First-principles data

At the r2SCAN+rVV10 level, the band of the C-C stretch of CH2 bonded to C and O (mixed with the rock of CH2 bonded to C and O; one mode per cell) at the reacting site after the step O-HfCl3* + glycol → O-HfCl2(OCH2CH2OH)* + HCl (earlier: HfCl4 binds at O-H and loses Cl as HCl) on Q³ α-cristobalite SiO2(101) surface (4.9 SiOH nm⁻²) (1.6 nm² cell) (remark: such values missed their lab check in r2SCAN+rVV10; the product may have lower forms) shows a harmonic frequency ω of 912 1/cm and a harmonic frequency with H replaced by D of 759 1/cm.